Compound & Space group & Case & Theory & Remark & Result \\
\hline
PbHCl & P63/mmc & (11-20) surface, 3.9 Å film & r²SCAN & - & calculated band gap 1.58 eV \\
tetragonal hafnium titanium oxide (HfTiO4) & I-4m2 & (1 0 0) surface, 3.9 Å slab & LDA+U & doubtful: it includes the strain energy of another functional's geometry & surface energy 1.03 J/m² \\